Simulation summary

formula & space group & system & functional & K_0 [GPa] \\
\hline
GaY₅N₆ & P-6m2 & - & PET-OMat-S (machine-learned potential) & 127 \\
SrCdHf₂O₆ & Fm-3m & - & SevenNet-l3i5 (machine-learned potential) & 166 \\
W₃MoFe₈ & P3m1 & - & EAM (force field) & 241 \\
YAgZnP2 & P3m1 & on the lattice of LaAgZnP2 & GGA-PBEsol & 66 \\